Calculated properties

Calculations on I-for-H exchanged 4H-SiC(0001) (12.2 per nm²) starting from one H on every top Si (0.98 nm² cell) with r2SCAN+rVV10 (remark: a rebuilt layer, which a real surface needn't reach; from a provisional projection; on the hexagonally stacked one of this polytype's two terraces) yield an initial mean ICOHP of intact Si–C backbonds, surface Si later bonded to 1 added I of -7.02 eV and a mean ICOHP of the intact Si–C back bonds after modification, for surface Si bonded to 1 added I of -7.58 eV.